Calculated properties

Within DFT-PBEsol, cubic Laves phase CaPd$_2$ (lattice parameters set to EuPd$_2$ values) is found to have an average nearest-neighbor distance ⟨d$_{NN}$⟩ of 2.866 angstrom and an avg. NN distance at the Ca site (16 neighbors) of 3.213 angstrom.

Y$_2$GeSiO$_7$ (Cm, no. 8) (under uniaxial strain of +1.5% in the [001] direction, other dimensions fixed) was studied in DFT-PBE, where its average nearest-neighbor distance ⟨d$_{NN}$⟩ equals 1.801 angstrom, its shortest Si–neighbor distance in the first coordination shell equals 1.649 angstrom and its d$_{max}$ from Si to its first coordination shell equals 1.663 angstrom.

Within DFT-PBE, KLiAu$_2$S$_2$ (Amm2, no. 38) ((001)-plane biaxial strain: +1.6%, cell clamped out of plane) is found to have an average nearest-neighbor distance ⟨d$_{NN}$⟩ of 2.518 angstrom, a shortest K–neighbor distance in the first coordination shell of 3.087 angstrom and a d$_{max}$ from K to its first coordination shell of 3.728 angstrom.

Within DFT-PBEsol, SrCaTi$_2$O$_6$ (P4mm, no. 99) (lattice parameters set to SrPbTi$_2$O$_6$ values) is found to have an average nearest-neighbor distance ⟨d$_{NN}$⟩ of 2.032 angstrom and an avg. NN distance at the Ca site (12 neighbors) of 2.762 angstrom.

Cu$_6$P$_3$As (R$\bar{3}$m, no. 166) was studied in DFT-PBEsol, where its average nearest-neighbor distance ⟨d$_{NN}$⟩ equals 2.307 angstrom, its a-axis lattice constant equals 7.661 angstrom, its cell parameter along the c axis equals 9.171 angstrom and its avg. NN distance at the Cu site (8 neighbors) equals 2.509 angstrom.

Within PBE+D3(BJ), TiReS$_2$Se$_2$ (P$\bar{6}$m2, no. 187) (lattice parameters set to WReS$_2$Se$_2$ values) is found to have an average nearest-neighbor distance ⟨d$_{NN}$⟩ of 2.455 angstrom and an avg. NN distance at the Ti site (6 neighbors) of 2.519 angstrom.

Co$_3$Pt$_2$Ni$_3$ (P$\bar{4}$m2, no. 115) ((001)-plane biaxial strain: +2%, cell clamped out of plane) was studied in DFT-PBEsol, where its average nearest-neighbor distance ⟨d$_{NN}$⟩ equals 2.563 angstrom, its shortest Co–neighbor distance in the first coordination shell equals 2.557 angstrom and its d$_{max}$ from Co to its first coordination shell equals 2.605 angstrom.

Within DFT (r2SCAN), Ga$_3$AsSb$_2$ (P3m1, no. 156) ((0001)-plane biaxial strain: +3%, cell clamped out of plane) is found to have an average nearest-neighbor distance ⟨d$_{NN}$⟩ of 2.600 angstrom, a shortest As–neighbor distance in the first coordination shell of 2.479 angstrom and a d$_{max}$ from As to its first coordination shell of 2.623 angstrom.

Y2TlP3 (P-6m2) (on the lattice of Y2InP3) was studied in DFT-PBEsol, where its average nearest-neighbor distance ⟨d$_{NN}$⟩ equals 2.779 angstrom and its avg. NN distance at the Tl site (6 neighbors) equals 2.823 angstrom.

SiMoN$_2$F$_4$ (Amm2, no. 38) (lattice parameters set to GeMoN$_2$F$_4$ values) was studied in PBE+D3(BJ), where its average nearest-neighbor distance ⟨d$_{NN}$⟩ equals 1.715 angstrom and its avg. NN distance at the Si site (4 neighbors) equals 1.664 angstrom.

Within DFT (r2SCAN), NbVO$_5$ (Cm, no. 8) (+4.5% [010]/[100] shear strain) is found to have an average nearest-neighbor distance ⟨d$_{NN}$⟩ of 1.764 angstrom, a shortest Nb–neighbor distance in the first coordination shell of 1.773 angstrom and a d$_{max}$ from Nb to its first coordination shell of 1.956 angstrom.

In$_3$O$_4$Br (P4/mmm, no. 123) (lattice parameters set to In$_3$O$_4$Cl values) was studied in DFT-PBEsol, where its average nearest-neighbor distance ⟨d$_{NN}$⟩ equals 2.278 angstrom and its avg. NN distance at the Br site (22 neighbors) equals 3.572 angstrom.

Ca$_3$CdF$_8$ (Cmmm, no. 65) (lattice parameters set to Ca$_3$MgF$_8$ values) was studied in DFT-PBE, where its average nearest-neighbor distance ⟨d$_{NN}$⟩ equals 2.326 angstrom and its avg. NN distance at the Cd site (8 neighbors) equals 2.335 angstrom.

Within DFT-PBEsol, W$_3$Mo$_2$N$_5$ (Amm2, no. 38) ((100)-plane biaxial strain: +1.6%, cell clamped out of plane) is found to have an average nearest-neighbor distance ⟨d$_{NN}$⟩ of 2.182 angstrom, a shortest N–neighbor distance in the first coordination shell of 2.164 angstrom and a d$_{max}$ from N to its first coordination shell of 2.238 angstrom.

GaAl$_4$P$_5$ (R3m, no. 160) ((0001)-plane biaxial strain: +3%, cell clamped out of plane) was studied in DFT-PBEsol, where its average nearest-neighbor distance ⟨d$_{NN}$⟩ equals 2.391 angstrom, its shortest Al–neighbor distance in the first coordination shell equals 2.388 angstrom and its d$_{max}$ from Al to its first coordination shell equals 2.422 angstrom.

CuGaSeTe (I2$_1$2$_1$2$_1$, no. 24) ((001)-plane biaxial strain: +3%, cell clamped out of plane) was studied in DFT (LDA), where its average nearest-neighbor distance ⟨d$_{NN}$⟩ equals 2.477 angstrom, its shortest Se–neighbor distance in the first coordination shell equals 2.433 angstrom and its d$_{max}$ from Se to its first coordination shell equals 2.497 angstrom.

ilmenite TiFeO$_3$ ((0001)-plane biaxial strain: +2.4%, cell clamped out of plane) was studied in DFT-PBE, where its average nearest-neighbor distance ⟨d$_{NN}$⟩ equals 1.959 angstrom, its shortest O–neighbor distance in the first coordination shell equals 1.921 angstrom and its d$_{max}$ from O to its first coordination shell equals 2.197 angstrom.

Sr$_2$TiRuO$_6$ (I4/m, no. 87) ((001)-plane biaxial strain: +1.6%, cell clamped out of plane) was studied in DFT-PBEsol (remark: doubtful), where its average nearest-neighbor distance ⟨d$_{NN}$⟩ equals 2.119 angstrom.

CuGaS$_2$ (I$\bar{4}$2d, no. 122) (lattice parameters set to CuGaSe$_2$ values) was studied in DFT-PBE, where its average nearest-neighbor distance ⟨d$_{NN}$⟩ equals 2.450 angstrom and its avg. NN distance at the S site (4 neighbors) equals 2.457 angstrom.

In2Ga6TeSe7 (P3m1) (+5.4% shear strain between [1-100] and [0001]) was studied in PBE+D3(BJ), where its average nearest-neighbor distance ⟨d$_{NN}$⟩ equals 2.529 angstrom, its shortest In–neighbor distance in the first coordination shell equals 2.623 angstrom and its d$_{max}$ from In to its first coordination shell equals 2.629 angstrom.

antifluorite Li2S (Fm-3m) (+2% biaxial strain in the (001) plane, other dimensions held) was studied in DFT-PBEsol, where its average nearest-neighbor distance ⟨d$_{NN}$⟩ equals 2.481 angstrom, its shortest S–neighbor distance in the first coordination shell equals 2.481 angstrom and its d$_{max}$ from S to its first coordination shell equals 2.481 angstrom.

RbSrLaTeO$_6$ (F$\bar{4}$3m, no. 216) was studied in DFT-PBE (remark: doubtful), where its average nearest-neighbor distance ⟨d$_{NN}$⟩ equals 2.221 angstrom and its avg. NN distance at the Te site (6 neighbors) equals 1.962 angstrom.

Within DFT-PBEsol, InNbO$_4$ (Cmmm, no. 65) (lattice parameters set to BiNbO$_4$ values) is found to have an average nearest-neighbor distance ⟨d$_{NN}$⟩ of 2.075 angstrom and an avg. NN distance at the In site (6 neighbors) of 2.273 angstrom.

Within PBE+D3(BJ), AsSb$_3$Se$_2$Te$_4$ (Cm, no. 8) (lattice parameters set to ScSb$_3$Se$_2$Te$_4$ values) is found to have an average nearest-neighbor distance ⟨d$_{NN}$⟩ of 2.918 angstrom and an avg. NN distance at the As site (3 neighbors) of 2.725 angstrom.